formula  symmetry  method  result
KCd2AlO4  I-42m  r²SCAN  density 5.10 g/cm³; energy above competing phases 72 meV/atom; cohesive energy 4.20 eV/atom
Zr2Ta2SnC3Sb  P3m1  r2SCAN+rVV10  density 9.40 g/cm³; energy above competing phases 109 meV/atom; cohesive energy 7.08 eV/atom; states at Fermi level 0.34 per eV per atom
Ba3Sb2O  Pbam  r2SCAN+rVV10  density 5.55 g/cm³; energy above competing phases -22 meV/atom; cohesive energy 4.31 eV/atom
CsTa9W4GaBi4  P2/m  r²SCAN  density 12.75 g/cm³; energy above competing phases 88 meV/atom; cohesive energy 6.18 eV/atom; states at Fermi level 0.58 per eV per atom
Ho2(SeO3)3  P6_3/m  r2SCAN+rVV10  density 4.96 g/cm³; energy above competing phases 64 meV/atom
Ir2NbGa  P4/nmm  r²SCAN  density 14.84 g/cm³; energy above competing phases 269 meV/atom; cohesive energy 6.25 eV/atom; states at Fermi level 0.60 per eV per atom
Ca4Ni3O10  C2/m  r²SCAN  density 4.06 g/cm³; energy above competing phases 170 meV/atom; cohesive energy 4.89 eV/atom
AcAg2Cd8Tl  I41/amd  r²SCAN  density 9.43 g/cm³; energy above competing phases 24 meV/atom; cohesive energy 1.85 eV/atom; states at Fermi level 0.26 per eV per atom
ThHf2O6  P2_1/c  r²SCAN  density 9.90 g/cm³; energy above competing phases 105 meV/atom; cohesive energy 7.80 eV/atom
Sm2GeSi  Amm2  r²SCAN  density 7.04 g/cm³; energy above competing phases 8 meV/atom; states at Fermi level 0.53 per eV per atom
HgCd5Te6  P31m  r2SCAN+rVV10  density 6.10 g/cm³; energy above competing phases 6 meV/atom; cohesive energy 2.32 eV/atom
LuAcSe3  Pnma  r2SCAN+rVV10  density 7.45 g/cm³; energy above competing phases -16 meV/atom; cohesive energy 5.56 eV/atom
Heusler Ru2TaGa  Fm-3m  r²SCAN  density 12.93 g/cm³; energy above competing phases -170 meV/atom; cohesive energy 6.50 eV/atom
BaCa3La6Sc4Mg6Ge10H6  P4mm  r²SCAN  density 4.64 g/cm³; energy above competing phases 39 meV/atom; cohesive energy 3.83 eV/atom; states at Fermi level 0.13 per eV per atom
HgMo2Te4  P-3m1  r2SCAN+rVV10  density 8.01 g/cm³; cohesive energy 3.46 eV/atom
Ti4SnC3  P63/mmc  r²SCAN  density 5.76 g/cm³; cohesive energy 6.52 eV/atom; states at Fermi level 0.326 per eV per atom
Ba4Al6O12Te  I-43m  r²SCAN  density 3.86 g/cm³; energy above competing phases -12 meV/atom; cohesive energy 6.11 eV/atom
CsLuSc2Zr2N6  P6_3/mmc  r²SCAN  density 6.66 g/cm³; energy above competing phases 25 meV/atom; cohesive energy 6.20 eV/atom
HgPdO2  P2_1/c  r2SCAN+rVV10  density 9.90 g/cm³; energy above competing phases -1 meV/atom; cohesive energy 3.25 eV/atom
Li24Hf12AsN23  P31m  r²SCAN  density 7.32 g/cm³; energy above competing phases 66 meV/atom; cohesive energy 5.10 eV/atom
TiTaS  Pmmn  r²SCAN  density 9.04 g/cm³; cohesive energy 6.20 eV/atom; states at Fermi level 0.585 per eV per atom
GaOsO4  C2/m  r²SCAN  density 8.60 g/cm³; energy above competing phases 14 meV/atom; cohesive energy 5.21 eV/atom
RbKBa4SbAsO2  Pmma  r2SCAN+rVV10  density 5.01 g/cm³; energy above competing phases 45 meV/atom; cohesive energy 3.92 eV/atom
YCuP2S6  P2_1  r²SCAN  density 3.00 g/cm³; energy above competing phases 14 meV/atom; cohesive energy 4.09 eV/atom
Sr16Ge3As2Te7  P1  r2SCAN+rVV10  density 4.74 g/cm³; energy above competing phases 26 meV/atom
PbCu16Be7Ge7SiTe32  P1  HSEsol  density 6.06 g/cm³
zinc titanium nitride  Cc  r2SCAN+rVV10  density 4.93 g/cm³; energy above competing phases 34 meV/atom; cohesive energy 5.12 eV/atom
YOCl  Pmmn  r²SCAN  density 3.44 g/cm³; cohesive energy 6.12 eV/atom
Mg6MoTe35O78  P1  r²SCAN  density 5.73 g/cm³; energy above competing phases 17 meV/atom; cohesive energy 3.93 eV/atom
CeGe24Si11O72  P2  r²SCAN  density 3.38 g/cm³; energy above competing phases 94 meV/atom; cohesive energy 5.41 eV/atom
Cr3Mn13Si6  P4mm  r²SCAN  density 6.20 g/cm³; cohesive energy 3.89 eV/atom; states at Fermi level 0.472 per eV per atom
Sc15InHfSi15O56  C2  r²SCAN  density 4.61 g/cm³; energy above competing phases 100 meV/atom; cohesive energy 6.70 eV/atom